Simulation summary

We ran HSE06 ΔSCF on r2SCAN+rVV10 geometries on a surface Hf atom (bonded to 4 O, and to C of the adsorbate; 0.8 Å below the adsorbate-free surface's top heavy atom) beside reacted AlMe3 (split into C2H6Al (on Hf and O) and CH3 (on Hf)) on bare, unpassivated (001) surface of the monoclinic polymorph of HfO$_{2}$ (θ = 0.95 nm⁻²) (remark: its lab check passed, but had no case like this; the surface is metastable, as it has a lower form; its calibration, in a metal, may not carry over; other products may be lower; less sure for a transition metal in a compound) and found that its binding energy E$_{b}$ of the hafnium 4f7/2 level with respect to the vacuum level of the surface without adsorbates (calibrated to one measured line) is 21.72 eV.